Calculated properties

r2SCAN predicts that the (110) face of Pt2Ag3 (P4_2/m) (slab thickness = 8.9 Å) has a surface energy of 1.6 J/m².
r2SCAN+SOC gives the (100) face of PdCu3 (I4/mmm) (slab thickness = 5.5 Å) (remark: doubtful: it includes the strain energy of another functional's geometry) a surface energy of 1.7 J/m².
HSE06 predicts that the (11-20) face of MgSc2Hf (R-3m) (slab thickness = 11.1 Å) (remark: doubtful: it includes the strain energy of another functional's geometry) has a surface energy of 1.4 J/m².
r2SCAN+D3(BJ) gives the (100) face of MgSO4 (I-4) (slab thickness = 10.4 Å) (remark: doubtful: it includes the strain energy of another functional's geometry) a surface energy of 0.5 J/m².
HSE06 predicts that the (010) face of ZrTi4Ir (C2/m) (slab thickness = 9.0 Å) (remark: doubtful: it includes the strain energy of another functional's geometry) has a surface energy of 2.0 J/m².
r2SCAN predicts that the (001) face of ZrBi (P2_13) (slab thickness = 5.8 Å) has a surface energy of 0.4 J/m².
SOGGA gives the (001) face of Sc2Zr2N3 (C2/m) (slab thickness = 10.9 Å) (remark: doubtful: it includes the strain energy of another functional's geometry) a surface energy of 2.2 J/m².
PBEsol gives the (10-10) face of PbSnS2 (P-3m1) (slab thickness = 11.9 Å) (remark: doubtful: the cells may differ in a second way, such as a distortion that only some of them made, so their differences needn't come from the stated change) a surface energy of 0.4 J/m².
r2SCAN+rVV10 gives the (10-10) face of HfNi3Ge2 (P6_3/mmc) (slab thickness = 7.0 Å) (remark: doubtful: it includes the strain energy of another functional's geometry) a surface energy of 2.0 J/m².
PET-OMat-S (machine-learned potential) predicts that the (010) face of Ba2SrAl2As4 (C2/m) (slab thickness = 4.2 Å) has a surface energy of 0.4 J/m².
PBEsol gives the (110) face of Y3Ag2Al (P4/mmm) (slab thickness = 5.0 Å) a surface energy of 1.2 J/m².
HSE06 predicts that the (11-20) face of ordered Cd0.2Hg0.4Zn0.4Se (R3m) (slab thickness = 4.2 Å) has a surface energy of 0.2 J/m².
PBEsol predicts that the (11-20) face of LaYBiTe (R3m) (slab thickness = 4.5 Å) has a surface energy of 0.8 J/m².
N12 gives the (100) face of ZrTi2SiO8 (Cmmm) (slab thickness = 9.5 Å) (remark: doubtful: it includes the strain energy of another functional's geometry) a surface energy of 0.9 J/m².
PBEsol predicts that the (001) face of ordered InGa0.5Al0.5Se3 (C2/c) (slab thickness = 5.3 Å) has a surface energy of 0.1 J/m².
EAM (force field) gives the (100) face of Pt4PdCu4 (I4/mmm) (slab thickness = 8.0 Å) a surface energy of 2.7 J/m².
PBEsol gives the (010) face of GaAlNSb (Cc) (slab thickness = 11.2 Å) a surface energy of 0.7 J/m².
r2SCAN+D4 gives the (100) face of Hg3STe2 (Imm2) (slab thickness = 11.2 Å) a surface energy of 0.2 J/m².
HSE06 gives the (100) face of CsRb2MgBr5 (Immm) (slab thickness = 5.2 Å) a surface energy of 0.1 J/m².
r2SCAN predicts that the (010) face of ordered In0.5Al0.5N (Pna2_1) (slab thickness = 10.0 Å) has a surface energy of 2.0 J/m².
HSE06 gives the (110) face of Cs2TaBr2I4 (C2/m) (slab thickness = 6.4 Å) (remark: doubtful: it includes the strain energy of another functional's geometry) a surface energy of 0.0 J/m².
HSE06 predicts that the (110) face of SrLa2 (I4/mmm) (slab thickness = 5.3 Å) (remark: doubtful: it includes the strain energy of another functional's geometry) has a surface energy of 0.6 J/m².
r2SCAN+SOC predicts that the (010) face of TaNb2 (Cmmm) (slab thickness = 6.9 Å) has a surface energy of 2.5 J/m².
SevenNet-0 (machine-learned potential) gives the (11-20) face of ordered CrW0.5Mo0.5N2 (P-6m2) (slab thickness = 5.6 Å) a surface energy of 1.2 J/m².
r2SCAN gives the (10-10) face of Rb2AgCoCl6 (P-3m1) (slab thickness = 17.8 Å) a surface energy of 0.1 J/m².
HISS gives the (010) face of AgH3NBr (P2_1/m) (slab thickness = 11.8 Å) (remark: doubtful: it includes the strain energy of another functional's geometry) a surface energy of 0.1 J/m².
BEEF-vdW predicts that the (11-20) face of CdSnCl6 (R-3) (slab thickness = 9.4 Å) (remark: doubtful: it includes the strain energy of another functional's geometry) has a surface energy of 0.2 J/m².
HSE06 gives the (100) face of BaNi2Si (Pmmn) (slab thickness = 10.0 Å) (remark: doubtful: it includes the strain energy of another functional's geometry) a surface energy of 1.1 J/m².
PBEsol predicts that the (110) face of YScIn2N4 (P4mm) (slab thickness = 11.7 Å) has a surface energy of 0.9 J/m².
MS-B86bl gives the (10-10) face of Hf6PtP2 (P-62m) (slab thickness = 12.7 Å) (remark: doubtful: it includes the strain energy of another functional's geometry) a surface energy of 1.7 J/m².
MS1 gives the (001) surface of low-temperature orthorhombic NaCN (Pmmn) (14.6 Å film) (remark: doubtful: it includes the strain energy of another functional's geometry) a surface energy of 0.5 J/m².
LDA gives the (010) surface of La3Al3Si (Imm2) (4.4 Å film) (remark: doubtful: it includes the strain energy of another functional's geometry) a surface energy of 1.2 J/m².